## zinc oxide (No. 160)
DFT-HSE06 results
high-frequency relative permittivity: 3.81
index of refraction (n): 1.95
refractive index anisotropy (Δn): 0.008
sub-bandgap reflectance: 0.104
optical polarizability: 2.73 Å³ per formula unit
observed: ZnO (2H, P63mc): electronic permittivity 3.72; ZnO (P63mc): refractive index 2.01 (at 633 nm); ZnO (zincite, P63mc): size of the birefringence 0.016 (at 589 nm, natural crystal, 99.63% ZnO)

## Cs3PdH5 (P4/mbm)
DFT-HSE06 results
high-frequency relative permittivity: 3.13
index of refraction (n): 1.77
refractive index anisotropy (Δn): 0.051
sub-bandgap reflectance: 0.077
optical polarizability: 20.7 Å³ per formula unit

## In2ZrF6 (No. 12)
DFT-HSE06 results
high-frequency relative permittivity: 3.26
index of refraction (n): 1.81
refractive index anisotropy (Δn): 0.255
sub-bandgap reflectance: 0.082
optical polarizability: 16.8 Å³ per formula unit

## zinc nitrate (No. 148)
DFT-r2SCAN results
high-frequency relative permittivity: 2.75
phonon contribution to the static permittivity: 4.77
index of refraction (n): 1.66
refractive index anisotropy (Δn): 0.027
sub-bandgap reflectance: 0.061
optical polarizability: 8.92 Å³ per formula unit